HSE06 run on Ce1 Cs3 Se6 Th2 (C2/m) finished: calculated bandgap = 0.0 eV